First-principles data

MgPdGa (space group Pnma), (100) surface, 8.7 Å film
functional: HSEsol
remark: doubtful: it includes the strain energy of another functional's geometry
surface energy γ: 1.28 J/m²

W4Ti3(0001) (space group R-3m, No. 166), 19.0-Å-thick slab
functional: r2SCAN+SOC
surface energy γ: 3.36 J/m²

Ga4Zn3Mg2(1 1 0) (space group Fmmm, No. 69), 6.6-Å-thick slab
functional: PET-OMAD-S (machine-learned potential)
remark: doubtful: the cells may differ in a second way, such as a distortion that only some of them made, so their differences needn't come from the stated change
surface energy γ: 0.70 J/m²

Al4Pt2Ti(11-20) (space group R-3m, No. 166), 10.7-Å-thick slab
functional: HSE06 hybrid DFT
remark: doubtful: it includes the strain energy of another functional's geometry
surface energy γ: 1.65 J/m²

PdSc6Si2(10-10) (space group P-62m, No. 189), 6.3-Å-thick slab
functional: HSE06 hybrid DFT
remark: doubtful: it includes the strain energy of another functional's geometry
surface energy γ: 1.22 J/m²

BeNaP(1 0 0) (space group P4/nmm, No. 129), 13.1-Å-thick slab
functional: PET-OMat-S (machine-learned potential)
surface energy γ: 0.54 J/m²

GaVO3(0 1 0) (space group Cmcm, No. 63), 12.1-Å-thick slab
functional: HSE06 hybrid DFT
remark: not the ground state; doubtful: the cells may be in different spin or electronic states, so their differences needn't come from the stated change
surface energy γ: 0.84 J/m²

Zr2Hf5N2(0 1 0) (space group C2/m, No. 12), 8.8-Å-thick slab
functional: r2SCAN meta-GGA
surface energy γ: 1.70 J/m²

CoIr2Ru(1 0 0) (space group I4/mmm, No. 139), 3.7-Å-thick slab
functional: HSE06 hybrid DFT
remark: doubtful: it includes the strain energy of another functional's geometry
surface energy γ: 2.80 J/m²

RhCaSi(1 0 1) (space group P4/nmm, No. 129), 14.0-Å-thick slab
functional: HSE06 hybrid DFT
remark: doubtful: it includes the strain energy of another functional's geometry
surface energy γ: 1.23 J/m²

CuIr2Ta(1 0 0) (space group I4/mmm, No. 139), 7.9-Å-thick slab
functional: PET-MAD-S 1.6 (machine-learned potential)
surface energy γ: 2.82 J/m²

In5P3As2 (space group C2), (100) surface, 4.7 Å film
functional: HSE06 hybrid DFT
remark: doubtful: it includes the strain energy of another functional's geometry
surface energy γ: 0.98 J/m²

Ga2NiSc(0 0 1) (space group Cmcm, No. 63), 9.6-Å-thick slab
functional: SevenNet-l3i5 (machine-learned potential)
surface energy γ: 1.22 J/m²

K2Li2SnTe4 (space group Fmm2), (110) surface, 17.3 Å film
functional: vdW-DF-cx
remark: doubtful: it includes the strain energy of another functional's geometry
surface energy γ: 0.34 J/m²

Ta2NbRu2Cu (space group P4mm), (110) surface, 4.3 Å film
functional: r2SCAN+SOC
remark: doubtful: it includes the strain energy of another functional's geometry
surface energy γ: 2.27 J/m²

MoTaN(1 0 1) (space group P4/nmm, No. 129), 11.4-Å-thick slab
functional: HSE06 hybrid DFT
remark: doubtful: it includes the strain energy of another functional's geometry
surface energy γ: 3.58 J/m²

Sn2Ni4Ca(1 0 1) (space group I4/mcm, No. 140), 13.6-Å-thick slab
functional: r2SCAN+rVV10+SOC
remark: doubtful: it includes the strain energy of another functional's geometry
surface energy γ: 1.59 J/m²

SnPb4Se5(1 1 0) (space group C2/m, No. 12), 8.1-Å-thick slab
functional: r2SCAN meta-GGA
surface energy γ: 0.36 J/m²

CrAgTe2(10-10) (space group R-3m, No. 166), 5.7-Å-thick slab
functional: GGA-PBEsol
surface energy γ: 0.47 J/m²

MgPtAs (space group F-43m), (110) surface, 6.4 Å film
functional: GGA-PBEsol
surface energy γ: 1.02 J/m²

In5PAs3Sb (space group Imm2), (010) surface, 8.7 Å film
functional: HSEsol
remark: doubtful: it includes the strain energy of another functional's geometry
surface energy γ: 0.57 J/m²

ZrAsS(1 0 0) (space group Immm, No. 71), 3.6-Å-thick slab
functional: PET-MAD-S 1.6 (machine-learned potential)
surface energy γ: 1.01 J/m²

Mg2RuIn (space group P63/mmc), (0001) surface, 12.5 Å film
functional: rev-vdW-DF2
remark: doubtful: it includes the strain energy of another functional's geometry
surface energy γ: 1.08 J/m²

Al3Cu2Ta3(11-20) (space group P3m1, No. 156), 4.4-Å-thick slab
functional: HSE06 hybrid DFT
remark: doubtful: it includes the strain energy of another functional's geometry
surface energy γ: 1.71 J/m²

TiTa2Nb6 (space group C2/m), (001) surface, 5.0 Å film
functional: PET-MAD-S 1.6 (machine-learned potential)
surface energy γ: 2.80 J/m²

FeCuSb(11-20) (space group R3m, No. 160), 8.1-Å-thick slab
functional: r2SCAN meta-GGA
surface energy γ: 1.04 J/m²

MoW6(0 0 1) (space group I4/mmm, No. 139), 11.0-Å-thick slab
functional: MS-PBEl
remark: doubtful: it includes the strain energy of another functional's geometry
surface energy γ: 4.26 J/m²

ZnO (zinc monoxide) (space group Pbca, No. 61), (0 1 0) face, 9.6-Å-thick slab
functional: HSE06 hybrid DFT
surface energy γ: 0.81 J/m²

VMn2Al5 (space group I4/mmm), (100) surface, 5.7 Å film
functional: SevenNet-0 (machine-learned potential)
surface energy γ: 1.46 J/m²

Au2RhY(1 0 0) (space group I4/mmm, No. 139), 4.0-Å-thick slab
functional: GGA-PBEsol
surface energy γ: 1.54 J/m²

AgSbSe (space group Pnma), (010) surface, 4.3 Å film
functional: PET-OMAD-S+D3(BJ) (machine-learned potential)
surface energy γ: 0.55 J/m²

ordered Hg0.8Zn0.2Se0.4Te0.6(11-20) (space group R3m, No. 160), 6.6-Å-thick slab
functional: GGA-PBEsol
surface energy γ: 0.17 J/m²